Q: What does r2SCAN give for Re2PdBa4O12 in C2/m?
A: The Re–O nearest-neighbor distance is 1.81 Å, the Pd–O nearest-neighbor distance is 2.03 Å and the Ba–O nearest-neighbor distance is 2.62 Å.

Q: What does r2SCAN+rVV10 give for NaLaCdBr6 in P-31c?
A: The Cd–Br nearest-neighbor distance is 2.78 Å, the La–Br nearest-neighbor distance is 2.94 Å and the Na–Br nearest-neighbor distance is 2.96 Å.

Q: What does r2SCAN give for CoPaLi2H8 in P2/m?
A: The Co–H nearest-neighbor distance is 1.55 Å, the Li–H nearest-neighbor distance is 1.79 Å and the Pa–H nearest-neighbor distance is 2.35 Å.

Q: What does r2SCAN+U give for Pu4RbO12 in P-1?
A: The Pu–O nearest-neighbor distance is 1.83 Å and the Rb–O nearest-neighbor distance is 2.91 Å.

Q: What does r2SCAN+rVV10 give for Ba2GaTiTe5 in Cmc21?
A: The Ga–Te nearest-neighbor distance is 2.57 Å, the Ti–Te nearest-neighbor distance is 2.73 Å and the Ba–Te nearest-neighbor distance is 3.45 Å.

Q: What does r2SCAN give for PdZr2As2 in P63/mmc?
A: The Pd–As nearest-neighbor distance is 2.36 Å and the Zr–As nearest-neighbor distance is 2.74 Å.

Task: estimate the r2SCAN result for Sc3Sb2O2 in C2/m.
Answer: Sc–O nearest-neighbor distance 2.06 Å and Sc–Sb nearest-neighbor distance 2.94 Å

Q: What does r2SCAN+rVV10 give for Bi3SnNa2K3 in Ibca?
A: The Sn–Bi nearest-neighbor distance is 2.95 Å, the Na–Bi nearest-neighbor distance is 3.12 Å and the K–Bi nearest-neighbor distance is 3.59 Å.